First-principles data

monoclinic Al3 Cd2 Ga1 Te8 [#5] / GGA-PBEsol / V/N 32 Å³ per atom
tetragonal Fe1 Si1 Sm1 [#129] / PBEsol+U / average DOS within approximately ±0.2 eV of the Fermi level 0.880 states/eV per atom / degree of spin polarisation around EF 33.93 % / maximum spin magnetic moment on a single atom 5.700 Bohr magnetons
Hf5N4 [I4/m], -2.4% biaxial strain in the (110) plane / GGA-PBEsol / energy relative to the unstrained structure 23.47 meV atom⁻¹ / direction-averaged in-plane stress σip (positive for tension) -12.87 GPa
triclinic C₄H₁₂Br₆O₄Ta₂ [#2] / HSE06+D3 / computed smallest direct gap 3.626 eV
monoclinic Cu2 In2 S1 Te3 [#5], +1.6% uniaxial strain along [001] / HSE / computed smallest direct gap 1.018 eV / energy relative to the unstrained structure 0.758 meV atom⁻¹ / uniaxial stress (+ tensile, − compressive) 0.622 GPa
LiIrS2 [P-3m1] / HSE / computed bandgap energy 2.2 eV
trigonal Ba1 Ca2 Cu1 O8 Si2 [#164] / PBEsol+DMFT / largest lasting magnetic moment of any d shell in the paramagnetic regime 0.922 Bohr magnetons / largest instantaneous d-shell magnetic moment 0.963 Bohr magnetons
rhombohedral Co3 Si2 [#166] / r²SCAN / computed bandgap energy 0.0 eV